GGA-PBEsol gives Ta substituting for Ti (Ta_Ti) (site 2 of 3) in titanium niobium carbide (Ti₃NbC₂) [#44] (with 16.7% tantalum) a density of states within about 0.4 eV of the Fermi energy of 0.657 states/eV per atom.
WC predicts that the (10-10) surface of CdSn2Te3 [P-3m1] (3.9 Å film) has a theoretical min. direct gap of 0.323 eV.